Calculations on a surface Zn atom (bonded to 3 O, and to O of the adsorbate; 1.4 Å below the adsorbate-free surface's top heavy atom; one of 2 alike) beside reacted acetylacetone (enol) (split into C5H7O2 (on Zn) and H (on O)) on ZnO(0001) (wurtzite, hydroxylated, 5.6 bridging OH/nm²) (areal coverage of 0.92 per square nanometer) with HSE06 ΔSCF on r2SCAN+rVV10 geometries (remark: the slab has an unscreened polarization field; the slab's own field lowers the top's lines by roughly 0.2 eV against the substrate's; its calibration, in a metal, may not carry over; other products may be lower) yield a Zn 2p3/2 BE (vs. E<sub>vac</sub> of the adsorbate-free surface, one-point calibration to experiment) of 1024.28 eV.
Calculations on a Zn atom (bonded to 2 Cl, and to 2 O of the surface) of intact adsorbed ZnCl2 on amorphous InGaZnO4 with 6.9 OH per nm² (coverage 0.86 per nm²) with HSE06 ΔSCF on r2SCAN+rVV10 geometries (remark: its lab check passed, but had no case like this; one small patch, and a learned potential made the glass; the surface is metastable, as it has a lower form; its calibration, in a metal, may not carry over; a bond of the surface opens) yield a Zn 2p3/2 BE (vs. E<sub>vac</sub> of the adsorbate-free surface, one-point calibration to experiment) of 1027.19 eV.